Formula & Case & Method & Remark & Result \\
\hline
In-Ga-Zn oxide (amorphous, 3:1:2 metal atomic ratio) & O atom (bonded to 1 In, 1 Ga and 1 Zn; 3.22 Å from the defect) at interstitial H (charge -1; as a hydroxyl; nearest metals Ga at 2.3 Å, In at 2.7 Å, In at 2.7 Å, Zn at 3.1 Å and In at 3.2 Å) & HSE06 on r²SCAN geometries & such values missed their lab check; a learned potential made the glass; metals trap two of the electrons, and in HSE06 such forms are almost never as stable as charge +1; includes a lasting rearrangement of the glass & ¹⁷O QCC (C_Q) 3.55 MHz \\
a-InGaZnO4 obtained at a quenching rate of 270 K ps⁻¹ & O atom (bonded to 2 In and 2 Zn; 3.51 Å from the defect) at an O vacancy holding one H (charge -1; as H on metal; the missing O was bonded to 1 In, 1 Ga and 1 Zn; nearest metals Zn at 1.6 Å, In at 2.0 Å, Ga at 2.5 Å, Zn at 3.1 Å and Zn at 3.5 Å) & LAK on r²SCAN geometries & such values missed their lab check; a learned potential made the glass; it may ionize in a larger cell; metals trap two of the electrons, and in HSE06 such forms are almost never as stable as charge +1; includes a lasting rearrangement of the glass & ¹⁷O QCC (C_Q) 2.64 MHz \\
In-Ga-Zn oxide (amorphous, 1:2:1 metal atomic ratio) & O atom (bonded to 3 Ga; 2.88 Å from the defect) at an O vacancy (charge +2; the missing O was bonded to 1 In and 2 Ga; nearest metals In at 1.8 Å, Ga at 2.1 Å, Ga at 2.9 Å, Zn at 3.2 Å and Ga at 3.3 Å) & r²SCAN & such values missed their lab check; a learned potential made the glass & ¹⁷O QCC (C_Q) 3.39 MHz; EFG asymmetry parameter η 0.84 \\